1. FeBi2F8 [C2/m], (010) surface, 7.3 Å film: r²SCAN+rVV10 largest spin moment on one atom 3.537 μB
2. CaPdPtGe2 [I-4m2], Co substituting for Pd, 1 in 5: r²SCAN+rVV10 substitution energy 0.68 eV